We ran GGA-PBE on monoclinic TiSiN2O in Cc, monoclinic and found that its average Ti-site bond length (4 nearest neighbors) is 1.898 Å.